r²SCAN+SOC gives CsCl-type NiMn (under uniaxial strain of +3% in the [111] direction) a DOS near E$_F$ (about ±0.2 eV) of 0.530 states/eV per atom, a maximum spin magnetic moment on a single atom of 3.872 Bohr magnetons and a maximum magnitude of the site-projected orbital moment of 0.048 Bohr magnetons. WC gives YPd$_2$Al [P6$_3$/mmc, hexagonal] a DOS near E$_F$ (about ±0.2 eV) of 0.566 states/eV per atom. WC predicts that RhNiP [F$\bar{4}$3m, cubic] has a DOS near E$_F$ (about ±0.2 eV) of 0.534 states/eV per atom and an average electron speed at the Fermi level of 4.480 10⁵ m/s. LDA predicts that Ti$_3$Zn$_2$Si [P4/mmm, tetragonal] (in the Ti$_3$Zn$_2$Ga lattice) has a DOS near E$_F$ (about ±0.2 eV) of 0.959 states/eV per atom. LDA gives CaIn$_4$Sb$_2$ [R$\bar{3}$m, rhombohedral] a DOS near E$_F$ (about ±0.2 eV) of 0.584 states/eV per atom. HISS gives TaRhPtPd [I$\bar{4}$m2, tetragonal] a DOS near E$_F$ (about ±0.2 eV) of 0.364 states/eV per atom and an average electron speed at the Fermi level of 6.238 10⁵ m/s. HSE06 gives TiTa$_4$Mo [C2/m, monoclinic] (under uniaxial strain of -1.5% in the [100] direction) a DOS near E$_F$ (about ±0.2 eV) of 0.906 states/eV per atom, a strain energy per atom of 2.538 meV atom⁻¹ and a uniaxial stress (tension positive) of -3.108 GPa. r²SCAN+rVV10 predicts that HfIrPtNi [Pmmm] (on the lattice of TiIrPtNi) has a DOS near E$_F$ (about ±0.2 eV) of 0.430 states/eV per atom, an average electron speed at the Fermi level of 4.158 10⁵ m/s, a spin polarisation in the vicinity of the Fermi level of -40.34 % and a maximum spin magnetic moment on a single atom of 0.451 Bohr magnetons. rSCAN gives TaAuZn$_2$ [Fm$\bar{3}$m, cubic] a DOS near E$_F$ (about ±0.2 eV) of 0.626 states/eV per atom and an average electron speed at the Fermi level of 3.418 10⁵ m/s. r2SCAN predicts that Re$_2$GaC [P6$_3$/mmc, hexagonal] has a DOS near E$_F$ (about ±0.2 eV) of 0.759 states/eV per atom. HSE06 gives Zr$_2$RuIn [P4/mmm, tetragonal] (in the Zr$_2$FeIn lattice) (remark: doubtful: it relaxed to a cell whose proportions differ from the given one's by over 8%) a DOS near E$_F$ (about ±0.2 eV) of 0.839 states/eV per atom and an average electron speed at the Fermi level of 3.261 10⁵ m/s. HSE06 predicts that PbGe$_2$ [I4$_1$/amd, tetragonal] has a DOS near E$_F$ (about ±0.2 eV) of 0.108 states/eV per atom. LDA gives Ba3InO [Pm-3m] a DOS near E$_F$ (about ±0.2 eV) of 0.912 states/eV per atom, a G$_H$ of 19.78 GPa, a Young's modulus E in the Hill approximation of 51.06 GPa, a C11 of 68.06 GPa, a C12 of 27.03 GPa and a C44 of 19.30 GPa. r2SCAN predicts that Nb$_3$Mo$_3$IrAl [R3, rhombohedral] (remark: doubtful: the average over energy may be far from the value at the Fermi level itself, and can even change the other way) has a DOS near E$_F$ (about ±0.2 eV) of 1.104 states/eV per atom. PBEsol predicts that Ca$_2$Sn$_3$Al [Cm, monoclinic] (in the Ca$_2$Ga$_3$Al lattice) has a DOS near E$_F$ (about ±0.2 eV) of 0.436 states/eV per atom. r2SCAN predicts that Mg$_2$Cu$_6$C [Fm$\bar{3}$m, cubic] (remark: doubtful) has a DOS near E$_F$ (about ±0.2 eV) of 0.321 states/eV per atom. PBEsol predicts that NbV$_2$Si$_6$ [C222, orthorhombic] has a DOS near E$_F$ (about ±0.2 eV) of 0.512 states/eV per atom. LDA gives stannite Cu$_2$MnSnSe$_4$ [I$\bar{4}$2m, tetragonal] (-1% biaxial strain parallel to (001)) a DOS near E$_F$ (about ±0.2 eV) of 0.124 states/eV per atom, a spin polarisation in the vicinity of the Fermi level of 18.37 % and a maximum spin magnetic moment on a single atom of 4.556 Bohr magnetons. r²SCAN-L predicts that NbP [R3m, rhombohedral] (in the ZrP lattice) has a DOS near E$_F$ (about ±0.2 eV) of 1.018 states/eV per atom and an average electron speed at the Fermi level of 3.177 10⁵ m/s. r²SCAN+rVV10 predicts that Pd$_2$AuIn$_3$ [P$\bar{3}$m1, trigonal] has a DOS near E$_F$ (about ±0.2 eV) of 0.262 states/eV per atom. r²SCAN+SOC gives BaSrRhGe [R3m, rhombohedral] a DOS near E$_F$ (about ±0.2 eV) of 0.997 states/eV per atom and an average electron speed at the Fermi level of 2.249 10⁵ m/s. r²SCAN-L predicts that Ru5Ni [P-6m2] has a DOS near E$_F$ (about ±0.2 eV) of 1.006 states/eV per atom. r²SCAN-L predicts that BaGeP [P$\bar{6}$m2, hexagonal] has a DOS near E$_F$ (about ±0.2 eV) of 0.452 states/eV per atom and an average electron speed at the Fermi level of 6.130 10⁵ m/s. TASK predicts that In4PBiSb2 [R3m] has a DOS near E$_F$ (about ±0.2 eV) of 0.040 states/eV per atom. HSE06 gives AuAg$_2$In [Pmmm, orthorhombic] a DOS near E$_F$ (about ±0.2 eV) of 0.243 states/eV per atom and an average electron speed at the Fermi level of 14.00 10⁵ m/s. HISS gives MnPd$_5$ [P$\bar{6}$2m, hexagonal] (remark: not the ground state) a DOS near E$_F$ (about ±0.2 eV) of 0.421 states/eV per atom, a spin polarisation in the vicinity of the Fermi level of -53.94 %, a G$_H$ of 44.10 GPa, a Young's modulus E in the Hill approximation of 120.3 GPa, a C11 of 229.1 GPa and a C12 of 140.7 GPa. HSE06 predicts that hexagonal Sc$_3$In [P6$_3$/mmc, hexagonal] (remark: doubtful: the k-mesh, or the interpolation on it, may be too coarse) has a DOS near E$_F$ (about ±0.2 eV) of 1.233 states/eV per atom. HSE06 predicts that cubic perovskite BaMoO3 [Pm-3m] (+0.5% uniaxial strain along [001]) has a DOS near E$_F$ (about ±0.2 eV) of 0.320 states/eV per atom, a strain energy per atom of 0.088 meV atom⁻¹ and a uniaxial stress (tension positive) of 0.569 GPa. vdW-DF3-opt1 predicts that WRu$_2$Cu [Fm$\bar{3}$m, cubic] has a DOS near E$_F$ (about ±0.2 eV) of 1.067 states/eV per atom and an average electron speed at the Fermi level of 3.174 10⁵ m/s. HSE06 gives ScBiS$_2$ [C2/c, monoclinic] (under uniaxial strain of -1.6% in the [010] direction) a DOS near E$_F$ (about ±0.2 eV) of 0.123 states/eV per atom and a uniaxial stress (tension positive) of -1.426 GPa. AM05 predicts that SnSiGe2 [R3m] (+3% biaxial strain in the (0001) plane) has a DOS near E$_F$ (about ±0.2 eV) of 0.065 states/eV per atom, a strain energy per atom of 18.81 meV atom⁻¹ and a mean in-plane stress σ$_∥$ (positive = tensile) of 3.764 GPa. HSE06+D3(BJ) predicts that InBi [P4/nmm, tetragonal] has a DOS near E$_F$ (about ±0.2 eV) of 0.207 states/eV per atom.